First-principles data

Formula  Space group  System  measured  Method  Remark  Result
tetragonal Hf2NbCN2  No. 107  -  -  DFT (PBEsol)  -  basal-plane ρλ 6.877 10⁻¹⁶ Ω m²; bulk resistivity × MFP, c direction 21.76 10⁻¹⁶ Ω m²; VRH Poisson's ratio 0.241; longitudinal sound velocity v_l (polycrystalline) 6.605 km s⁻¹; transverse wave speed c_T in a polycrystalline solid 3.857 km s⁻¹; elastic Debye temperature θ_D 566.4 K
hexagonal CaAgAs  No. 186  -  -  DFT (PBEsol)  -  bulk modulus K 60 GPa
cubic IrNi7  No. 225  -  -  DFT (PBEsol)  -  electronic DOS in a window of about ±0.2 eV centered on the Fermi energy 1.776 states/eV per atom; spin polarization near the Fermi level -49.08 %; Voigt–Reuss–Hill shear modulus 113.6 GPa; modulus of elasticity (Hill average) 295.0 GPa; C11 339.6 GPa; C12 196.0 GPa
tetragonal Ag9Cu  No. 123  -  -  PET-OMat-S (machine-learned potential)  -  Voigt–Reuss–Hill shear modulus 22.08 GPa; modulus of elasticity (Hill average) 61.23 GPa; C11 124.4 GPa; C12 59.38 GPa; C13 84.82 GPa; C33 101.7 GPa
tetragonal LiZn2AlO4  No. 121  -  -  DFT (PBEsol)  -  m_e* 0.32 mₑ
rhombohedral graphite (carbon)  No. 166  -  a = 2.46, c = 10.1 Å (graphite, rhombohedral (β), hexagonal axes); C (hexagonal, P63/mmc): density 2.26 g/cm³ (293 K)  r²SCAN+rVV10  -  cell parameter a 2.457 Å; cell length c 9.999 Å; ρ 2.288 g/cm^3; average nearest-neighbor distance ⟨d_NN⟩ 1.419 Å; shortest C–neighbor distance in the first coordination shell 1.419 Å; maximum distance from C to its first-shell neighbors 1.419 Å
monoclinic BaMnSO  No. 11  +1% biaxial strain in the (010) plane  -  r²SCAN+rVV10  -  calculated energy band gap 1.94 eV
tetragonal Cu2NiSn  No. 123  -  -  DFT (PBEsol)  -  C13 120.3 GPa; C33 208.9 GPa; C44 66.31 GPa; ħω_p (directional average) 7.045 eV; unscreened plasma energy in the basal plane 7.397 eV; ħω_p,c 6.283 eV
orthorhombic CaTi2N3  No. 71  -  -  hybrid DFT (HSE06)  -  calculated energy band gap 0.00 eV
RaSrSeTe  R3m  -  -  SCAN  -  formation energy -2.07 eV atom⁻¹
tetragonal Ta5Rh  No. 123  +1% biaxial strain in the (001) plane  -  hybrid DFT (HSE06)  -  electronic DOS in a window of about ±0.2 eV centered on the Fermi energy 0.639 states/eV per atom; ΔE vs. the undeformed cell 3.238 meV/atom; direction-averaged in-plane stress σ_ip (positive for tension) 3.157 GPa
tetragonal ZrIn2Ga  No. 139  -  -  PET-MAD-S 1.6 (machine-learned potential)  -  bulk modulus K 82 GPa
tetragonal MgZn2S2Se  No. 119  -  -  TASK  -  m_e* 0.25 mₑ
rhombohedral LiLuC2O6  No. 148  -  -  r²SCAN+D3(BJ)-ATM  -  formation energy -2.32 eV atom⁻¹
orthorhombic caesium nitrite (CsNO2)  No. 44  -  -  DFT (LDA)  without LO-TO splitting  ω_max(Γ) 1346 cm⁻¹
orthorhombic ScIn2Ga2N5  No. 44  -  -  DFT (r2SCAN)  -  calculated energy band gap 1.10 eV
orthorhombic Hf2Sn  No. 65  +2% biaxial strain in the (100) plane, other dimensions held  -  DFT (r2SCAN)  -  average nearest-neighbor distance ⟨d_NN⟩ 3.054 Å; shortest Hf–neighbor distance in the first coordination shell 3.048 Å; maximum distance from Hf to its first-shell neighbors 3.344 Å
monoclinic MgLa2GeO6  No. 12  -  -  rVV10  doubtful  hole effective mass (harmonic mean over directions) 1.553 mₑ
tetragonal In2SnPb  No. 119  +2% uniaxial strain along [010]  -  DFT (LDA)  -  lowest ω_opt(Γ) (< 0 if imaginary) 56.44 cm⁻¹
orthorhombic IrRuSi2  No. 31  -  -  mBEEF  doubtful: it includes the strain energy of another functional's geometry  formation energy -0.64 eV atom⁻¹
tetragonal In4AlP5  No. 119  -  -  MACE-MPA-0+D3(BJ) (machine-learned potential)  -  Voigt–Reuss–Hill shear modulus 32.10 GPa; modulus of elasticity (Hill average) 84.77 GPa; C11 131.9 GPa; C12 38.89 GPa; C13 65.79 GPa; C33 102.9 GPa
trigonal Pd2In3  No. 164  -2.4% uniaxial strain along [0001]  -  DFT (r2SCAN)  -  electronic DOS in a window of about ±0.2 eV centered on the Fermi energy 0.282 states/eV per atom; ΔE vs. the undeformed cell 4.697 meV/atom; uniaxial stress σ (positive in tension) -2.874 GPa
tetragonal Ru2PtGa4  No. 139  -  -  DFT (r2SCAN)  -  atomic volume 15.2 Å^3/atom
tetragonal Cu2YGaSe4  No. 121  -  -  hybrid DFT (HSE06)  -  atomic volume 24.4 Å^3/atom